Bi₂O₂(SO₄) [P2₁/c], (100)-oriented surface by r2SCAN -> ionization potential (IP) 6.8 eV
sulvanite-type Cu3TaSe4 [P-43m], (100) surface by r2SCAN -> ionization potential (IP) 4.7 eV
Ra₂AuScO₄ [P4/mmm], (110)-oriented surface by r2SCAN -> ionization potential (IP) 4.7 eV
BiInS₃ [P2₁/m], (100)-oriented surface by r2SCAN+rVV10 -> ionization potential (IP) 6.3 eV
post-perovskite MgGeO₃, (130)-oriented surface by r2SCAN+rVV10 -> ionization potential (IP) 5.5 eV
ScInTe₂ [R3̄m], (0001)-oriented surface by r2SCAN -> ionization potential (IP) 3.7 eV
marcasite-type RuTe₂, (101)-oriented surface by r2SCAN -> ionization potential (IP) 4.8 eV
Ba₃Sr₂Ta₄O₁₅ [P3̄m1], (0001)-oriented surface by r2SCAN -> ionization potential (IP) 5.5 eV
SrAg2SiS4 [I222], (010) surface by r2SCAN -> ionization potential (IP) 5.5 eV
Ga₄TiO₈ [C2/m], (201̄)-oriented surface by r2SCAN -> ionization potential (IP) 8.2 eV
MgZn₂P₂ [P3̄m1], (0001)-oriented surface by r2SCAN -> ionization potential (IP) 4.5 eV
ordered K₁.₅Na₀.₅Se [P2₁/m], (100)-oriented surface by r2SCAN+rVV10 -> ionization potential (IP) 2.7 eV
KMgSb [P4/nmm], (001)-oriented surface by r2SCAN -> ionization potential (IP) 2.4 eV
Cs₃(SeH)Se [P2₁/c], (011)-oriented surface by r2SCAN+rVV10 -> ionization potential (IP) 2.8 eV
ordered PbSe₀.₅S₀.₅ [R3̄m], (101̄4)-oriented surface by r2SCAN+rVV10 -> ionization potential (IP) 4.5 eV
KNa3Ga4Te6 [C2/m], (10-1) surface by r2SCAN+rVV10 -> ionization potential (IP) 4.7 eV
LaMg3Mn2O8 [Amm2], (010) surface by r2SCAN -> ionization potential (IP) 5.1 eV
ZnInAsS [R3m], (112̄0)-oriented surface by r2SCAN+rVV10 -> ionization potential (IP) 5.3 eV
CaCu2O2 [I41/amd], (100) surface by r2SCAN -> ionization potential (IP) 4.0 eV
Pr₂Ti₃O₈I₂ [Pbcn], (110)-oriented surface by r2SCAN (remark: 4f levels left out) -> ionization potential (IP) 6.5 eV
MgTeO4 [P21/c], (011) surface by r2SCAN -> ionization potential (IP) 8.0 eV
Bi₃SbTe₆ [P2₁/m], (102̄)-oriented surface by r2SCAN -> ionization potential (IP) 5.1 eV
In2Ga3P3S3 [Pmm2], (010) surface by r2SCAN -> ionization potential (IP) 6.1 eV
K₂Te₃ [Pnma], (011)-oriented surface by r2SCAN+rVV10 -> ionization potential (IP) 3.9 eV